DFT results

RPBE ΔSCF on r2SCAN+rVV10 geometries gives a surface Mo atom (bonded to O and 10 Mo, and to O of the adsorbate; 1.1 Å below the adsorbate-free surface's top heavy atom) beside intact adsorbed EtCOOH on Mo(110) slab with a p(2×1) array of O adatoms in threefold-coordinated hollows (½ monolayer) (adsorbate coverage of 0.89 per nm²) (remark: its lab check passed, but had no case like this) a Mo 3d5/2 core-level binding energy (CLBE, Fermi-level reference, aligned to one measured peak) of 228.15 eV and a ΔBE(Mo 3d5/2) vs. the substrate peak of 0.25 eV.